Simulation summary

## CaZrO3 (space group R3c)
hybrid DFT (HSE06) results
calculated bandgap: 6.08 eV

## zinc blende ZnS, (110)-plane biaxial strain: +2%, cell clamped out of plane
GW (G₀W₀@HSE06) results
calculated bandgap: 3.64 eV
expt.: unstrained ZnS (cubic, F-43m): band gap = 3.68 eV (298 K)

## C2BiO3 (space group C2/m)
evGW@r²SCAN results
calculated bandgap: 4.70 eV

## Zn4S3O (space group P-43m)
GLLB-SC results
calculated bandgap: 2.29 eV